Simulation summary

r²SCAN run on CuAl2-type Mo2B, -0.5% uniaxial strain along [001] finished: lattice constant a = 5.552 Å, lattice constant c = 4.733 Å, density = 9.227 g/cm³, mean distance to the nearest neighbour = 2.374 Å, shortest distance from B to its first shell of neighbours = 2.367 Å, longest distance from B to its first shell of neighbours = 2.377 Å; vs expt.: unstrained Mo2B (I4/mcm): density = 9.3 g/cm³; unstrained Mo2B (tetragonal, I4/mcm): a = 5.543 Å
HSE06 run on CaAs in P-62m, +1% uniaxial strain along [0001], other dimensions held finished: computed smallest direct gap = 1.510 eV
PBEsol+DMFT run on MoP in P-6m2, #187, +1% biaxial strain in the (11-20) plane finished: largest lasting moment of a d shell in the paramagnet = 0.000 μB, largest instantaneous moment of a d shell = 1.719 μB, mass enhancement of the quasiparticles = 1.093
PBEsol run on ordered AuAlTe0.25Se1.75 in Pm, #6 finished: mean electron effective mass = 0.39 m_e
PBEsol run on CoNi2Ge4 in R-3m, on the lattice of PdNi2Ge4 finished: computed band gap = 0.0 eV
B1WC run on S in P21/c, at 4 GPa finished: computed band gap = 2.9 eV; vs expt.: S (Fddd) at ambient pressure: band gap = 2.6 eV (300 K)
LDA run on CaScAl4 in Pmma finished: density of states within about 0.4 eV of the Fermi level = 0.529 states/eV per atom
r²SCAN run on Ba3SrAu2O in C2/m, #12, +1% uniaxial strain along [010], other dimensions held finished: mean distance to the nearest neighbour = 2.895 Å, shortest distance from Sr to its first shell of neighbours = 2.491 Å, longest distance from Sr to its first shell of neighbours = 2.491 Å
MACE-MPA-0 (machine-learned potential) run on Ru2Co3Si10 in R-3m, #166, at 10 GPa finished: volume = 13 Å³/atom
r2SCAN-L run on TiRuIr2Si5 in P3m1, #156 (remark: doubtful: it includes the strain energy of another functional's geometry) finished: formation energy = -0.5 eV/atom
r²SCAN run on Y3Li4Ge4 in Immm, #71 finished: formation energy = -0.8 eV/atom
optB86b-vdW run on Mg3HfTi2Pt6 in Cmmm, #65 finished: net magnetic moment = 0.1 μB/atom